Simulation summary

Ti4Si2SnPb (P2/m)
functional: GGA-PBEsol
bulk modulus: 100 GPa